Formula & System & Functional & Remark & Energy of mixing from HfSe2 and HfS2 as such sheets [meV/atom] \\
\hline
Hf₄SeS₇ & free-standing 2D crystal & PET-OMAD-S (machine-learned potential) & doubtful: the cell and its end members may not have kept one structure & -0.323 \\